Computed values

Sn₂Zn₄Te₃Se₃ (C2/m) / GGA-PBEsol / energy of formation -0.3 eV per atom
ZnLaHg₄ (Pmma) / PET-OMAD-S (machine-learned potential) / energy of formation -0.3 eV per atom
In₂La₂Ge₂O (I4/mmm) / HSE / energy of formation -0.9 eV per atom
Ta₃ZrGe₂ (Fmm2) / PET-OMAD-S (machine-learned potential) / energy of formation -0.5 eV per atom
Mo₃W₂Ta₄ (P3̄m1) / SOGGA / energy of formation -0.1 eV per atom
YMg₂AsO₆ (R3) / HSE / energy of formation -2.5 eV per atom
Cu₂BaSb₂ (P4/nmm) / r2SCAN+D3(BJ) (remark: doubtful: it includes the strain energy of another functional's geometry) / energy of formation -0.5 eV per atom
SnZn₂Te₃ (P3̄m1) / GGA-PBEsol / energy of formation -0.2 eV per atom
Ga₅N₂PAs₂ (Imm2) / HSE (remark: doubtful: it includes the strain energy of another functional's geometry) / energy of formation -0.3 eV per atom
CO₂ (P4₂/mnm) / DFT-LDA (remark: doubtful: it includes the strain energy of another functional's geometry) / energy of formation -1.4 eV per atom
V₄W₂NbTa₂ (C2/m) / rVV10 (remark: doubtful: it includes the strain energy of another functional's geometry) / energy of formation 0.0 eV per atom
Cd₃BeS₄ (P4̄3m) / DFT-LDA / energy of formation -0.8 eV per atom